DFT results

DD-PBE0 on HSE06 geometries run on rutile SnO2 (space group P42/mnm), Ca on Sn's site, charge -1, spin 1/2, about Cs symmetry, nucleus: Sn with 6 O at 2.06 to 2.08 Å, 3.58 Å from the atom with the most spin finished: Voronoi spin population of the atom = 0.000 electrons
r2SCAN on HSE06 geometries run on gallium monophosphide (GaP), substitutional Pd impurity at the Ga site, charge 0, spin 3/2, about Td symmetry, nucleus: Ga with 4 P at 2.36 Å, 5.45 Å from the atom with the most spin, mean of 6 alike (remark: the ground state is unsure) finished: Voronoi spin population of the atom = 0.000 electrons
r2SCAN on HSE06 geometries run on Si2N2O (space group Cmc21), Al on Si's site next to Al on Si's site, charge -1, spin 1/2, about C1 symmetry, nucleus: Si with 1 O at 1.62 Å and 3 N at 1.71 to 1.73 Å, 1.73 Å from the atom with the most spin finished: Voronoi spin population of the atom = 0.001 electrons
DD-PBE0 on HSE06 geometries run on A-type lanthanum(III) oxide, substitutional vanadium impurity at the La site, charge 0, spin 1, about C3v symmetry, nucleus: La with 7 O at 2.34 to 2.73 Å, 3.39 Å from the atom with the most spin, mean of 3 alike finished: Voronoi spin population of the atom = 0.002 electrons
r2SCAN on HSE06 geometries run on cubic Y2O3 (space group Ia-3), Ca on Y's site next to N on O's site, charge -1, spin 1/2, on the Y site with 6 O at a mean 2.28 Å, about C1 symmetry, nucleus: Y with 1 N at 2.27 Å and 5 O at 2.27 to 2.33 Å, 2.27 Å from the atom with the most spin finished: Voronoi spin population of the atom = -0.007 electrons
r2SCAN on HSE06 geometries run on 4H-carborundum, substitutional P impurity at the C site neighboring a substitutional B impurity at the C site, 4H polytype, charge +1, spin 1/2, on the quasi-cubic site of C and the quasi-cubic site of C, about C1 symmetry, nucleus: Si with 3 C at 1.87 to 1.88 Å and 1 B at 2.01 Å, 2.01 Å from the atom with the most spin finished: Voronoi spin population of the atom = 0.095 electrons
PBEsol on HSE06 geometries run on germanium (Ge), Cd on a lattice site, at the measured lattice, charge 0, spin 1, about C3v symmetry, nucleus: Ge with 4 Ge at 2.44 to 2.45 Å, 3.93 Å from the atom with the most spin, mean of 3 alike (remark: probably depends on the cell's size; sensitive to the k-mesh) finished: Voronoi spin population of the atom = 0.019 electrons
DD-PBE0 on HSE06 geometries run on α-quartz silicon(IV) oxide (space group P3221), substitutional Sn impurity at the Si site neighboring a substitutional P impurity at the Si site, charge 0, spin 1/2, about C1 symmetry, nucleus: Si with 4 O at 1.59 to 1.63 Å, 3.34 Å from the atom with the most spin finished: Voronoi spin population of the atom = 0.004 electrons
DD-PBE0 on HSE06 geometries run on monoclinic hafnium dioxide (space group P21/c), substitutional W impurity at the Hf site neighboring a substitutional S impurity at the O site, charge -1, spin 3/2, on the O site with 3 Hf at a mean 2.08 Å, about C1 symmetry, nucleus: Hf with 6 O at 2.09 to 2.21 Å and 1 S at 2.40 Å, 4.39 Å from the atom with the most spin finished: Voronoi spin population of the atom = 0.025 electrons
r2SCAN on HSE06 geometries run on elemental silicon (Si), Ni at an interstitial site neighboring B on a lattice site, charge 0, spin 1/2, about Cs symmetry, nucleus: Ni with 1 B at 2.10 Å and 7 Si at 2.44 to 2.77 Å, part of the defect and with the most spin (remark: another electronic state than HSE06's) finished: Voronoi spin population of the atom = 0.186 electrons
r2SCAN on HSE06 geometries run on gallium mononitride (GaN), substitutional Fe impurity at the Ga site neighboring a substitutional Ca impurity at the Ga site, charge -1, spin 5/2, about Cs symmetry, nucleus: Fe with 4 N at 1.89 to 2.00 Å, part of the defect and with the most spin finished: Voronoi spin population of the atom = 3.950 electrons
DD-PBE0 on HSE06 geometries run on aluminium nitride (AlN), substitutional Ti impurity at the Al site neighboring a substitutional Sc impurity at the Al site, charge 0, spin 1/2, about Cs symmetry, nucleus: Al with 4 N at 1.88 to 1.91 Å, 2.98 Å from the atom with the most spin, mean of 2 alike finished: Voronoi spin population of the atom = 0.003 electrons
r2SCAN on HSE06 geometries run on HfSiO4 (space group I41/amd), La on Hf's site, charge +1, spin 1, about C1 symmetry, nucleus: O with 1 Si at 1.66 Å and 2 Hf at 2.19 to 2.29 Å, 2.25 Å from the atom with the most spin (remark: the defect's images may have set the spin's place) finished: Voronoi spin population of the atom = 0.332 electrons
r2SCAN on HSE06 geometries run on baddeleyite (zirconium oxide), substitutional Pb impurity at the Zr site, charge -1, spin 1/2, about C1 symmetry, nucleus: Pb with 7 O at 2.17 to 2.48 Å, part of the defect and with the most spin (remark: this charge is never the stable one) finished: Voronoi spin population of the atom = 0.314 electrons
HSE06 run on hafnium zirconate (HfZrO4) (space group Pc), substitutional Si impurity at the Hf site neighboring a substitutional N impurity at the O site, polar orthorhombic phase, Hf and Zr in alternate (001) planes, charge +2, spin 1/2, on the O site with 2 Hf and 2 Zr at a mean 2.19 Å, about C1 symmetry, nucleus: Hf with 7 O at 2.09 to 2.24 Å, 3.5 Å from the atom with the most spin finished: Voronoi spin population of the atom = 0.002 electrons, d-projected spin magnetization within the atom's PAW sphere = 0.001 electrons
r2SCAN on HSE06 geometries run on zincblende SiGe, substitutional Zn impurity at the Si site, an ordered alloy, charge 0, spin 1, about C3v symmetry, nucleus: Si with 4 Ge at 2.39 to 2.41 Å, 4.68 Å from the atom with the most spin, mean of 3 alike (remark: probably depends on the cell's size) finished: Voronoi spin population of the atom = 0.017 electrons
DD-PBE0 on HSE06 geometries run on beta-Si3N4 (space group P63/m), Rh on Si's site, charge 0, spin 1/2, about Cs symmetry, nucleus: Rh with 4 N at 1.84 to 2.00 Å, part of the defect and with the most spin finished: Voronoi spin population of the atom = 0.570 electrons
DD-PBE0 on HSE06 geometries run on cubic diamond (carbon), Co on a lattice site, charge -1, spin 1, about C3v symmetry, nucleus: Co with 4 C at 1.76 Å, part of the defect and with the most spin finished: Voronoi spin population of the atom = 1.207 electrons
HSE06 run on indium monophosphide (InP), substitutional Fe impurity at the In site, charge -1, spin 2, about D2d symmetry, nucleus: P with 4 In at 2.56 to 2.57 Å, 6.42 Å from the atom with the most spin, mean of 4 alike finished: Voronoi spin population of the atom = 0.007 electrons, integrated s spin density inside the atomic PAW sphere = 0.001 electrons, spin-up minus spin-down p occupation in the atom's PAW sphere = 0.004 electrons
DD-PBE0 on HSE06 geometries run on rutile germanium oxide (space group P42/mnm), substitutional Fe impurity at the Ge site, charge 0, spin 1, about D2h symmetry, nucleus: Fe with 6 O at 1.87 to 1.88 Å, part of the defect and with the most spin finished: Voronoi spin population of the atom = 1.932 electrons
DD-PBE0 on HSE06 geometries run on alpha-aluminium oxide (space group R-3c), substitutional Zn impurity at the Al site neighboring a substitutional C impurity at the O site, charge 0, spin 1/2, about C1 symmetry, nucleus: Al with 6 O at 1.83 to 1.98 Å, 2.89 Å from the atom with the most spin (remark: this charge is never the stable one) finished: Voronoi spin population of the atom = 0.006 electrons
HSE06 run on zinc-blende GaAs (space group F-43m), N on As's site next to Si on Ga's site, charge 0, spin 1/2, about Cs symmetry, nucleus: Ga with 4 As at 2.44 to 2.51 Å, 4.3 Å from the atom with the most spin, mean of 2 alike (remark: this charge is never the stable one; probably depends on the cell's size) finished: Voronoi spin population of the atom = 0.028 electrons, integrated s spin density inside the atomic PAW sphere = 0.013 electrons, spin-up minus spin-down p occupation in the atom's PAW sphere = 0.010 electrons, d-projected spin magnetization within the atom's PAW sphere = 0.001 electrons